When a Ga atom (neighbours O at 1.81, 1.86 and 1.89 Å; nearest metal Ga at 3.00 Å; 1.82 Å from the defect) with the most spin in its sphere at an O vacancy with one H 2.5 Å away (charge 0; as H on metal; the missing O was bonded to 1 In and 3 Ga; the metals nearest to the vacant site are Ga at 1.8 Å, Ga at 2.0 Å, Ga at 2.3 Å, In at 2.6 Å and Ga at 3.2 Å) in amorphous In-Ga oxide (In:Ga = 1:2) is calculated with HSE06 on r2SCAN geometries (remark: not checked against measurements; a learned potential made the glass; this method's Ga and In couplings were 30 to 70% too small in two measured radicals; the isotropic part lacks core polarization; this form is never the stable one in HSE06), the ⁶⁹Ga Fermi-contact hyperfine constant is 2085 MHz, the ⁶⁹Ga principal hyperfine coupling (smallest in magnitude) is 2011 MHz, the intermediate-magnitude principal component of the gallium-69 hyperfine interaction is 2013 MHz and the largest-magnitude principal value of the ⁶⁹Ga hyperfine tensor is 2231 MHz.

We ran r2SCAN on a Ga atom (neighbours O at 1.80, 1.84, 1.87 and 1.91 Å; nearest metal Zn at 3.09 Å; 4.81 Å from the defect) at an O vacancy holding one H (charge 0; as H on metal; the missing O was bonded to 3 Ga; nearest metals Ga at 1.6 Å, Ga at 2.0 Å, Ga at 2.1 Å, Zn at 3.2 Å and Zn at 3.3 Å) in amorphous Ga-Zn oxide (Ga:Zn = 1:1) (remark: not checked against measurements; a learned potential made the glass; it may ionize in a larger cell; this method's Ga and In couplings were 30 to 70% too small in two measured radicals; the isotropic part lacks core polarization; this form is never the stable one in HSE06) and found that its ⁶⁹Ga Fermi-contact hyperfine constant is 40.7 MHz, its ⁶⁹Ga principal hyperfine coupling (smallest in magnitude) is 38.8 MHz, its intermediate-magnitude principal component of the gallium-69 hyperfine interaction is 39.3 MHz and its largest-magnitude principal value of the ⁶⁹Ga hyperfine tensor is 44.2 MHz.

When a Ga atom (neighbours O at 1.82, 1.83, 1.88 and 1.96 Å; nearest metal Zn at 2.86 Å; 4.6 Å from the defect) at an O vacancy (charge +1; the missing O was bonded to 3 Ga; nearest metals Ga at 1.5 Å, Ga at 1.7 Å, Ga at 3.0 Å, Ga at 3.2 Å and Ga at 3.6 Å) in amorphous ternary oxide containing gallium and zinc in a mole ratio of 5 to 1 is calculated with HSE06 on r2SCAN geometries (remark: not checked against measurements; a learned potential made the glass; this method's Ga and In couplings were 30 to 70% too small in two measured radicals; the isotropic part lacks core polarization; this form is never the stable one in HSE06), the ⁶⁹Ga Fermi-contact hyperfine constant is 29.0 MHz, the ⁶⁹Ga principal hyperfine coupling (smallest in magnitude) is 25.7 MHz, the intermediate-magnitude principal component of the gallium-69 hyperfine interaction is 26.3 MHz and the largest-magnitude principal value of the ⁶⁹Ga hyperfine tensor is 35.1 MHz.

When a Ga atom (neighbours O at 1.82, 1.82 and 1.88 Å; H at 1.58 Å; nearest metal Zn at 3.07 Å; 1.58 Å from the defect) at an O vacancy holding one H (charge 0; as H on metal; the missing O was bonded to 2 Ga and 1 Zn; nearest metals Ga at 1.7 Å, Ga at 2.0 Å, Zn at 2.1 Å, Zn at 2.5 Å and Zn at 3.4 Å) in amorphous ternary oxide containing gallium and zinc in a mole ratio of 1 to 2 is calculated with LAK on r2SCAN geometries (remark: not checked against measurements; a learned potential made the glass; the isotropic part lacks core polarization; this form is never the stable one in HSE06), the ⁶⁹Ga Fermi-contact hyperfine constant is 294 MHz, the ⁶⁹Ga principal hyperfine coupling (smallest in magnitude) is 278 MHz, the intermediate-magnitude principal component of the gallium-69 hyperfine interaction is 279 MHz and the largest-magnitude principal value of the ⁶⁹Ga hyperfine tensor is 324 MHz.

When a Ga atom (neighbours O at 1.86, 1.86 and 1.92 Å; nearest metal Zn at 2.69 Å; 3.05 Å from the defect) with the most spin in its sphere at an O vacancy holding one H (charge 0; as H on metal; the missing O was bonded to 3 Ga; nearest metals Ga at 2.2 Å, Ga at 2.3 Å, Ga at 2.4 Å, Ga at 2.7 Å and Zn at 3.0 Å) in amorphous Ga-Zn oxide (Ga:Zn = 2:1) is calculated with HSE06 on r2SCAN geometries (remark: not checked against measurements; a learned potential made the glass; this method's Ga and In couplings were 30 to 70% too small in two measured radicals; the isotropic part lacks core polarization; this form is never the stable one in HSE06), the ⁶⁹Ga Fermi-contact hyperfine constant is 3059 MHz, the ⁶⁹Ga principal hyperfine coupling (smallest in magnitude) is 2983 MHz, the intermediate-magnitude principal component of the gallium-69 hyperfine interaction is 2986 MHz and the largest-magnitude principal value of the ⁶⁹Ga hyperfine tensor is 3209 MHz.

When a Ga atom (neighbours O at 1.80, 1.83 and 1.84 Å; H at 1.74 Å; nearest metal Zn at 2.93 Å; 1.74 Å from the defect) at an O vacancy holding one H (charge 0; as H on metal; the missing O was bonded to 2 Ga and 2 Zn; nearest metals Zn at 2.0 Å, Zn at 2.1 Å, Ga at 2.1 Å, Ga at 2.3 Å and Zn at 3.1 Å) in amorphous In-Ga-Zn-O (In:Ga:Zn = 1:3:6) is calculated with HSE06 on r2SCAN geometries (remark: not checked against measurements; a learned potential made the glass; this method's Ga and In couplings were 30 to 70% too small in two measured radicals; the isotropic part lacks core polarization; this form is never the stable one in HSE06), the ⁶⁹Ga Fermi-contact hyperfine constant is 55.6 MHz, the ⁶⁹Ga principal hyperfine coupling (smallest in magnitude) is 49.2 MHz, the intermediate-magnitude principal component of the gallium-69 hyperfine interaction is 49.5 MHz and the largest-magnitude principal value of the ⁶⁹Ga hyperfine tensor is 68.2 MHz.

We ran HSE06 on r2SCAN geometries on a Ga atom (neighbours O at 1.84, 1.86 and 2.16 Å; nearest metal Zn at 2.99 Å; 2.95 Å from the defect) with the most spin in its sphere at an O vacancy with one H 3.6 Å away (charge 0; as H on metal; the missing O was bonded to 1 In, 2 Ga and 1 Zn; the metals nearest to the vacant site are Ga at 1.8 Å, Zn at 2.7 Å, Ga at 3.0 Å, Ga at 3.4 Å and Ga at 3.7 Å) in amorphous InGaZnO4 of low density (4.75 g/cm³) (remark: not checked against measurements; a learned potential made the glass; this method's Ga and In couplings were 30 to 70% too small in two measured radicals; the isotropic part lacks core polarization; this form is never the stable one in HSE06) and found that its ⁶⁹Ga Fermi-contact hyperfine constant is 4413 MHz, its ⁶⁹Ga principal hyperfine coupling (smallest in magnitude) is 4337 MHz, its intermediate-magnitude principal component of the gallium-69 hyperfine interaction is 4338 MHz and its largest-magnitude principal value of the ⁶⁹Ga hyperfine tensor is 4563 MHz.

When a Ga atom (neighbours O at 1.89, 1.91, 1.93 and 2.05 Å; nearest metal Ga at 2.86 Å; 1.9 Å from the defect) with the most spin in its sphere at an O vacancy with one H 2.0 Å away (charge 0; as H on metal; the missing O was bonded to 3 In and 1 Zn; the metals nearest to the vacant site are In at 1.9 Å, Ga at 1.9 Å, In at 2.5 Å, In at 3.0 Å and Zn at 3.0 Å) in amorphous In-Ga-Zn-O (In:Ga:Zn = 4:1:1) is calculated with LAK on r2SCAN geometries (remark: not checked against measurements; a learned potential made the glass; the structure isn't a minimum in HSE06; it may ionize in a larger cell; the isotropic part lacks core polarization; this form is never the stable one in HSE06), the ⁶⁹Ga Fermi-contact hyperfine constant is 1178 MHz, the ⁶⁹Ga principal hyperfine coupling (smallest in magnitude) is 1120 MHz, the intermediate-magnitude principal component of the gallium-69 hyperfine interaction is 1120 MHz and the largest-magnitude principal value of the ⁶⁹Ga hyperfine tensor is 1292 MHz.